DFT results

Within r2SCAN+rVV10, the (20-21) surface of Mn3VTe4 (P63/mmc) (remark: may be polar) is found to have a surface energy σ of 0.75 J m-2.